compound	case	functional	d(Si–P) for the bond to the leaving group [Å]	new-bond length d(Si–F) [Å]	angle between the newly bound group and the leaving group at the reaction center [deg]
the first intermediate in the aqueous cleavage of the Si-P bond of Si(OH)3-PH2 (a cluster model of phosphorus-doped silicon) by F⁻	3 further explicit waters, etchant at 1 mol/L, associative path; at this point: adduct	B3LYP-D4/C-PCM	2.287	1.764	88